DFT results

gaseous Co(CO)2(NO)(NH3)⁺, doublet, cation of: amminedicarbonyl(nitrosyl)cobalt by ωB97X-D3(BJ) -> largest angle subtended at Co by C and N 109 °, N-Co-N bond angle 132 °